Within DFT-PBEsol, LiHfRhSi in F-43m is found to have a bulk elastic modulus of 164 GPa.
monoclinic Cs₃RbCu₂AsP in Pm was studied in PET-OMAD-S (machine-learned potential), where its bulk elastic modulus equals 18 GPa.
Within DFT-PBEsol, monoclinic NiNb in P2₁/m is found to have a bulk elastic modulus of 209 GPa.
cubic LaFeF₆ in Fm3̄m was studied in DFT-PBEsol, where its bulk elastic modulus equals 80 GPa.